Calculated properties

According to DD-r²SCAN, the point defect Co(Ti) in anatase TiO2 (lowest-energy structure taken separately for each charge) (remark: the supercell may bias an open shell's anisotropy; not checked against measurements) has a lowest principal value of the force dipole tensor at defect charge q = -1, Fermi level at the top of the valence band (positive when it dilates the crystal) of -0.7 eV, a middle principal elastic dipole moment at charge -1, Fermi level at VBM (sign convention: positive expands the crystal) of 1.1 eV and a P_max(q = -1, E_F = E_VBM), largest eigenvalue of the elastic dipole tensor (positive = expansion) of 3.5 eV.
According to ωB97M-V//ωB97X-D3(BJ), the dissociation of GaI3⁻ into GaI2⁻ and I in the gas phase (remark: not checked against measurements) has an energy of dissociation at 0 K of 1.65 eV.
According to r²SCAN ΔSCF, an In atom (with a share of the trapped electrons; neighbours O at 2.12, 2.13, 2.25, 2.28 and 2.37 Å; nearest metal In at 2.80 Å; 2.38 Å from the defect) at an O vacancy holding one H (charge -1; as H on metal; the missing O was bonded to 2 In and 1 Zn; nearest metals In at 1.4 Å, In at 2.4 Å, Zn at 2.6 Å, Ga at 3.1 Å and In at 3.7 Å) in a-InGaZnO4 at a low density of 4.75 g/cm³ (remark: not checked against measurements; a learned potential made the glass; metals trap two of the electrons, and in HSE06 such forms are almost never as stable as charge +1; without the cell's charged background, about 0.2 eV higher per unit of positive charge) has an In 3d core-level shift (CLS) from the mean In binding energy in the pristine film of -0.30 eV.
At the DFT-HSE06 level, Pca2_1 Hf0.5Zr0.5O2:(Al,Ga) with 6.25% Al and 6.25% Ga on the cation sublattice and 3.12% charge-compensating V_O on the O sublattice (fully relaxed, single Hf14Zr14Al2Ga2O62 SQS) (remark: not checked against measurements; the polar phase is strongly distorted) shows an a-axis length of 5.263 Å, a lattice constant b of 5.014 Å and a c of 5.061 Å.
According to r²SCAN ΔSCF, an O atom (neighbours Ga at 1.87 Å (which has 4 O), Zn at 2.07 Å (5 O), Zn at 2.10 Å (4 O), In at 2.36 Å (5 O); 3.22 Å from the defect) at an O vacancy holding two H (charge 0; as two H on metals; the missing O was bonded to 3 In and 1 Ga; nearest metals Ga at 1.9 Å, In at 2.3 Å, In at 2.6 Å, In at 2.6 Å and Ga at 3.3 Å) in amorphous multicomponent oxide with In, Ga and Zn cations in a mole ratio of 2:1:2 (remark: not checked against measurements; a learned potential made the glass) has an O 1s core-level shift (CLS) from the mean O binding energy in the pristine film of -0.12 eV.
At the LAK on r²SCAN geometries level, a Zn atom (bonded to 4 O at 1.92 to 2.07 Å) in amorphous multicomponent oxide with In, Ga and Zn cations in a mole ratio of 1:1:2 (pristine, quenched model 5) (remark: such values missed their lab check; a learned potential made the glass) shows a ⁶⁷Zn quadrupole coupling constant (C_Q) of -20.7 MHz.
At the transition-state theory with Eckart tunneling on r²SCAN-D4//ωB97X-D3(BJ) level, the gas-phase ligand exchange Ir(acac)(cod) + BH3 → IrH(cod) + BH2OC(CH3)(CHC(CH3)(O)) (acac: acetylacetonate, cod: 1,5-cyclooctadiene) (remark: not checked against measurements; overstated, as the saddle lies below the reactants; the pair may be trapped as a complex) shows a log10 of the high-pressure-limit rate constant (cm³ molecule⁻¹ s⁻¹) at 100 °C of -10.1, a log10 of the high-pressure-limit rate constant (cm³ molecule⁻¹ s⁻¹) at 200 °C of -9.6, a log10 of the high-pressure-limit rate constant (cm³ molecule⁻¹ s⁻¹) at 300 °C of -9.4 and a log10 of the high-pressure-limit rate constant (cm³ molecule⁻¹ s⁻¹) at 400 °C of -9.5.
At the CCSD(T)//ωB97X-D3(BJ) level, the gas-phase dissociative electron attachment e⁻ + AlH3(SMe2) → AlH2(SMe2)⁻ + H (remark: not checked against measurements) shows a reaction threshold energy from thermochemistry at 0 K of 3.03 eV.